Within r²SCAN on r²SCAN+rVV10 geometries, reacted ZnEt2 (split into C2H5Zn (on Ga and O) and C2H5 (on Ga)) on clean (010) surface of β-Ga2O3 (adsorbed at an areal density of 0.73/nm²) (remark: the surface is metastable, as it has a lower form; other products may be lower) is found to have a shift of the vacuum level by the adsorbate (relative to the adsorbate-free surface) of -0.86 eV.
Within DD-PBE0 on HSE06 geometries, Ti on Hf's site next to a vacancy of O in HfSiO4 (I41/amd) (charge -1, spin 1/2, about Cs symmetry) is found to have a net spin on all the Hf atoms of 0.00 electrons, a net spin on all the O atoms of 0.06 electrons, a net spin on all the Si atoms of -0.01 electrons and a net spin on all the Ti atoms of 0.95 electrons.
the sublimation Zr2(C7H17N2O)2(OEt)6(s) → Zr2(C7H17N2O)2(OEt)6(g) (C7H17N2O has SMILES CN(C)CC([O-])CN(C)C) (molecular crystal, SG P-1, 2 f.u./primitive cell, hypothetical packing from the Ti analog, disordered structure modeled as ordered) was studied in PBE0-D4//rev-vdW-DF2 (remark: the same calculation in rev-vdW-DF2 missed its lab check on differences between like compounds), where its static sublimation energy (no vibrations) equals 154.7 kJ/mol, its sublimation enthalpy at 298 K (estimated as the static energy minus 2RT) equals 149.8 kJ/mol and its D4 dispersion part of the static sublimation energy equals 181.1 kJ/mol.
Within optB88-vdW//rev-vdW-DF2, the reaction ZrBr4(g) + 4 SiH2I2(g) → ZrSi2(s) + 2 SiBr2(g) + 4 H2(g) + 8 I(g) (remark: this method missed its lab check, putting depositions too far uphill) is found to have an electronic reaction energy of 17.25 eV, a reaction free energy with each gas at 1 bar (200 °C) of 12.59 eV, a reaction free energy with each gas at 1 bar (300 °C) of 11.65 eV and a reaction free energy with each gas at 1 bar (400 °C) of 10.71 eV.
Within hybrid DFT (HSE06), nitrogen substituting for oxygen near the interface of amorphous Al2O3 on amorphous InGaZnO4 (interface 2, depth 0.4 Å into a-Al2O3, CN(Al) = 2, CN(In) = 2) (remark: one site in one model; a metastable level; includes a wider rearrangement of the stack; not converged with the cell's size; an unsure charge correction; this method missed its lab check; includes rebonding) is found to have a mass-weighted displacement ΔQ between the charge states (+4/+3) of 12.9 amu^½ Å.
The reaction Cl(g) → Cl(surface) on initially bare Ir(100), after adsorbing 13.6 Cl per nm² (1.18 nm² cell) was studied in r²SCAN+rVV10 (remark: this method missed its lab check; a rebuilt layer, which a real surface needn't reach), where its mean reaction energy (from zero up to this coverage) equals -2.90 eV.
(001)-oriented polar orthorhombic Hf0.5Zr0.5O2 (space group Pca2_1) between short-circuited niobium-terminated NbN(111) electrodes (abrupt monodomain MFM stack, ordered alloy of 8 cation layers, rs-NbN strained to the ferroelectric's lattice, P with respect to cubic fluorite) was studied in r²SCAN+rVV10 (remark: the same calculation in HSE06 missed its lab check; an electrode reconstructed; electrons in the film probably pin an interface's barrier), where its electron barrier (interface that the polarization points toward) equals 0.36 eV.
CH2C(C)O adsorbed on Al/Cu-terminated η2-CuAl (001) (b < c < a axis convention) was studied in r²SCAN+rVV10//rev-vdW-DF2 (remark: the same calculation in rev-vdW-DF2 missed its lab check), where its formation energy (against CH4(g), H2O(g) and H2(g)) equals 3.36 eV.